Simulation summary

DFT (r2SCAN) run on Zr2FeAl3 [P63/mmc] finished: cell volume per atom = 17 Å^3/atom
r²SCANh run on Bi5Ti2Ta15Nb2O54 [P1] finished: theoretical bandgap energy = 3.4 eV
DFT (r2SCAN) run on La18OTe35 [Pm] finished: ΔHf = -1.6 eV per atom
the study of a defect (r²SCAN+rVV10, along one configuration coordinate) run on HfMo3Cl10 [C2/m], sulfur-on-chlorine substitution finished: room-temperature spectral width of the acceptor emission = 0.37 eV, HR factor of the defect = 11.2
DFT (r2SCAN) run on Tb2MgNi9Ga3B3 [R-3m] (remark: 4f moments left out) finished: magnetic moment = 0.0 μ_B/atom
r²SCAN+U run on Fe2Si4O11 [P-1] finished: cell volume per atom = 14 Å^3/atom
DFT (r2SCAN) run on CaScBO4 [Pnma] finished: G = 73 GPa, E-modulus = 185 GPa
r²SCAN+rVV10 run on PNF2 [Cmc21] finished: ΔHf = -2.0 eV per atom
DFT (r2SCAN) run on YCu6Al6 [Immm] finished: bulk modulus = 124 GPa
r²SCAN+rVV10 run on Au3NbTe4 [P-43m] finished: magnetic moment = 0.0 μ_B/atom
DFT (r2SCAN) run on Cu7Ge2 [Im-3m] finished: theoretical bandgap energy = 0.0 eV
r²SCAN+U run on BaMn(SO4)2(10-11) slab [P321] finished: surface energy γ = 0.5 J/m^2